- Mg$_{2}$InN [R$\bar{3}$m, no. 166]: PBEsol DOS within ~0.2 eV of E$_{F}$ 0.282 states/eV per atom
- TiSnTaSe$_{6}$ [P3m1, no. 156], I incorporated on the Se sublattice (site 6 of 6), 1-in-24 replacement: r2SCAN+D3(BJ) substitution energy -0.11 eV
- ZrTiV$_{3}$Ir [R3m, no. 160]: optB88-vdW atomic volume 15.8 Å3/atom
- L10 CoPt, Bi incorporated on the Co sublattice, 1-in-16 replacement: HSE06 (remark: doubtful: it includes the strain energy of another functional's geometry) substitution energy 0.03 eV